crystal  symmetry  theory  remark  net moment [μB/atom]
orthorhombic MgHg2Se3  Cmc21  r2SCAN+U  -  0.00
orthorhombic Cu2MgSiSeS3  Pmn21  DFT-r2SCAN  -  0.00
trigonal CS2O3F2  P3121  r2SCAN+D4  -  0.00
monoclinic SnAsSe  C2/m  r2SCAN+rVV10  -  0.00
orthorhombic NaPtPb2  Cmcm  DFT-r2SCAN  -  0.00
Heusler Co2FeIn  Fm-3m  DFT-r2SCAN  -  1.38
trigonal BaSn2Br6  P-31m  DFT-r2SCAN  -  0.00
rhombohedral W7Mo  R-3m  DFT-r2SCAN  -  0.00
monoclinic SrCo4(TeO3)4Cl2  C2/c  r2SCAN+U+rVV10  -  0.00
tetragonal YPt5Al2  I4/mmm  DFT-r2SCAN  -  0.00
orthorhombic CaInI3  Cmcm  r2SCAN+rVV10  -  0.00
orthorhombic AgAsSe  Pnma  DFT-r2SCAN  -  0.00
NaCl-type yttrium monosulfide  -  DFT-r2SCAN  -  0.00
orthorhombic CaHgSe2  Pmn21  r2SCAN+rVV10  -  0.00
cubic Ni4TiGeO8  F-43m  DFT-HSE06  -  0.00
Ag2HgSiSe4  I-4  DFT-HSE06  -  0.00
orthorhombic MgAlH5  C2221  DFT-r2SCAN  -  0.00
hexagonal ZrFe3Ge2  P63/mmc  DFT-r2SCAN  -  0.00
Ho3ScO6  R-3  DFT-r2SCAN  4f moments left out  0.00
LiAlGeSe4  I-4  r2SCAN+rVV10  -  0.00
orthorhombic Fe5Pt3  Cmmm  DFT-r2SCAN  -  2.06
tetragonal Li3SbSe4  I-42m  DFT-r2SCAN  -  0.00
monoclinic BaPt2Pb2  P21/m  DFT-r2SCAN  -  0.00
tetragonal Ta3S2  I4/mmm  r2SCAN+rVV10  -  0.00